Simulation summary

With LAK on r2SCAN geometries, we obtain for an In atom (bonded to 5 O; to 6 O without the defect; 2.35 Å from the defect) at an O vacancy (charge +2; the missing O was bonded to 1 In and 2 Ga; nearest metals Ga at 1.6 Å, Ga at 2.1 Å, In at 2.3 Å, In at 3.3 Å and Zn at 3.6 Å) in amorphous InGaZnO4 generated with a cooling rate of 270 K/ps (remark: such values missed their lab check, which had only other elements; a learned potential made the glass; includes a lasting rearrangement of the glass) a quadrupole coupling C_Q of ¹¹⁵In of 159 MHz.